First-principles data

Ga4LaTi2, slab model of the (100) surface, about 14 Å thick (on the ordered crystal's own axes), with In for the outermost Ga by AM05 => calculated band gap 0.00 eV